At the r2SCAN+SOC level, the (001) surface of CaNi4Ge6 (space group I-42m) (8.7 Å film) (remark: doubtful: it includes the strain energy of another functional's geometry) shows a surface energy γ of 0.68 J m-2. According to WC, a (10-10)-oriented surface of In3RhCa3Ge2 (space group P-62m, #189) (film 19.0 angstroms in thickness) (remark: doubtful: it includes the strain energy of another functional's geometry) has a surface energy γ of 1.00 J m-2.